- iridium (Ir) (Fm-3m), interstitial F (F_i) diffusion, rate-limiting transition state for 3D diffusion, F adjacent to 6 Ir: DFT-r2SCAN shortest F-Ir distance 1.97 Å, distance of F from the nearest ideal Ir site 1.58 Å, length of F's hop 1.93 Å
- iridium dioxide (IrO2) (P42/mnm), F_i, most stable position, F coordination: 2 Ir + 6 O: DFT-r2SCAN shortest F-Ir distance 1.95 Å, shortest F-O distance 2.12 Å, distance of F from the nearest ideal O site 1.53 Å